formula, space group, system, theory, remark, surface energy [J/m²]
Sc2Ni2Zn, Immm, "(010) surface, 10.2 Å film", HSE06 hybrid DFT, doubtful: it includes the strain energy of another functional's geometry, 1.8
YZr2Ga, #63, "(110) surface plane, 8.3 Å film", r2SCAN+SOC, -, 1.6
Au5Ag4Zn4, #87, "(110) surface plane, 7.1 Å film", PET-OMat-S (machine-learned potential), -, 0.9
Ga3BN2P2, P3m1, "(11-20) surface, 6.7 Å film", r2SCAN+SOC, doubtful: it includes the strain energy of another functional's geometry, 0.5
Ta5Mo4Pt, #123, "(110) surface plane, 9.1 Å film", vdW-DF3-opt2, doubtful: it includes the strain energy of another functional's geometry, 2.8
Mn6FeCo5, #71, "(001) surface plane, 11.9 Å film", vdW-DF-C09, doubtful: it includes the strain energy of another functional's geometry, 3.2
BaCaIrGa, #160, "(11-20) surface plane, 4.3 Å film", DFT-LDA, doubtful: it includes the strain energy of another functional's geometry, 0.8
RuCoNi, I4mm, "(110) surface, 10.8 Å film", DFT (PBEsol), -, 3.0